Computed values

Ba2CaGa3Sn4 in P-4m2; DFT-r2SCAN; number of electrons in occupied 5s states per Sn atom: 1.5; Sn 5s-band center vs. EF (occupied states): -7.02 eV; number of electrons in occupied 5p states per Sn atom: 3.0; Sn 5p-band center vs. EF (occupied states): -2.44 eV
C₁₂H₁₄MnN₄O₁₄ in P1̄; r²SCAN+U+rVV10; number of electrons in occupied 3d states per Mn atom: 5.1; centroid of the occupied Mn 3d PDOS (E_VBM = 0): -2.40 eV; number of electrons in occupied 2p states per C atom: 2.4; centroid of the occupied C 2p PDOS (E_VBM = 0): -6.33 eV; number of electrons in occupied 2p states per O atom: 4.7; centroid of the occupied O 2p PDOS (E_VBM = 0): -4.66 eV
La5Pb4 in Pnma; DFT-r2SCAN; number of electrons in occupied 6p states per Pb atom: 2.9; Pb 6p-band center vs. EF (occupied states): -1.52 eV
C₁₀H₂₃NO₄ in P1̄; r²SCAN+rVV10; number of electrons in occupied 2p states per C atom: 3.0; centroid of the occupied C 2p PDOS (E_VBM = 0): -4.71 eV; number of electrons in occupied 1s states per H atom: 0.6; centroid of the occupied H 1s PDOS (E_VBM = 0): -5.38 eV; number of electrons in occupied 2p states per O atom: 5.1; centroid of the occupied O 2p PDOS (E_VBM = 0): -2.53 eV